DFT results

formula	symmetry	system	functional	remark	result
ZB indium(III) arsenide	-	-	r2SCAN	the host's gap nearly or wholly closes in this functional	highest phonon frequency ν_max 7.16 THz; orientation-averaged slow shear wave velocity 2.17 km s⁻¹; speed of sound of the fast TA branch averaged over all directions 2.51 km s⁻¹; directionally averaged longitudinal sound velocity 4.23 km s⁻¹
diamond-cubic germanium	-	-	r2SCAN	-	highest phonon frequency ν_max 8.96 THz; orientation-averaged slow shear wave velocity 2.90 km s⁻¹; speed of sound of the fast TA branch averaged over all directions 3.26 km s⁻¹; directionally averaged longitudinal sound velocity 5.27 km s⁻¹
3C-silicon carbide	-	-	HSE06 (partly with r²SCAN force constants)	-	highest phonon frequency ν_max 29.8 THz; orientation-averaged slow shear wave velocity 7.40 km s⁻¹; speed of sound of the fast TA branch averaged over all directions 8.66 km s⁻¹; directionally averaged longitudinal sound velocity 12.7 km s⁻¹
wurtzite gallium(III) nitride	No. 186	-	r2SCAN	-	highest phonon frequency ν_max 22.0 THz; orientation-averaged slow shear wave velocity 4.06 km s⁻¹; speed of sound of the fast TA branch averaged over all directions 4.36 km s⁻¹; directionally averaged longitudinal sound velocity 7.63 km s⁻¹
cubic boron nitride	-	-	r2SCAN	-	highest phonon frequency ν_max 38.7 THz; orientation-averaged slow shear wave velocity 10.4 km s⁻¹; speed of sound of the fast TA branch averaged over all directions 11.3 km s⁻¹; directionally averaged longitudinal sound velocity 16.4 km s⁻¹
wurtzite BeO	P63mc	-	PBEsol (partly with r²SCAN force constants)	-	highest phonon frequency ν_max 31.7 THz; orientation-averaged slow shear wave velocity 6.89 km s⁻¹; speed of sound of the fast TA branch averaged over all directions 7.30 km s⁻¹; directionally averaged longitudinal sound velocity 12.0 km s⁻¹
α-gallia	-	-	HSE06 (partly with r²SCAN force constants)	-	highest phonon frequency ν_max 21.4 THz; orientation-averaged slow shear wave velocity 3.79 km s⁻¹; speed of sound of the fast TA branch averaged over all directions 4.28 km s⁻¹; directionally averaged longitudinal sound velocity 7.71 km s⁻¹
m-hafnium dioxide	-	-	PBEsol (partly with r²SCAN force constants)	-	highest phonon frequency ν_max 24.0 THz; orientation-averaged slow shear wave velocity 2.89 km s⁻¹; speed of sound of the fast TA branch averaged over all directions 3.47 km s⁻¹; directionally averaged longitudinal sound velocity 5.99 km s⁻¹
zinc-blende GeSi	-	ordered model	PBEsol (partly with r²SCAN force constants)	-	highest phonon frequency ν_max 12.2 THz; orientation-averaged slow shear wave velocity 3.41 km s⁻¹; speed of sound of the fast TA branch averaged over all directions 3.85 km s⁻¹; directionally averaged longitudinal sound velocity 6.34 km s⁻¹
beta-silicon nitride	-	-	HSE06 (partly with r²SCAN force constants)	-	highest phonon frequency ν_max 34.5 THz; orientation-averaged slow shear wave velocity 6.10 km s⁻¹; speed of sound of the fast TA branch averaged over all directions 6.97 km s⁻¹; directionally averaged longitudinal sound velocity 11.5 km s⁻¹
baddeleyite (zirconium oxide)	-	-	HSE06 (partly with r²SCAN force constants)	-	highest phonon frequency ν_max 24.6 THz; directionally averaged longitudinal sound velocity 7.72 km s⁻¹
α-Al2O3	R-3c	-	HSE06 (partly with r²SCAN force constants)	-	highest phonon frequency ν_max 27.1 THz; orientation-averaged slow shear wave velocity 6.18 km s⁻¹; speed of sound of the fast TA branch averaged over all directions 6.70 km s⁻¹; directionally averaged longitudinal sound velocity 11.0 km s⁻¹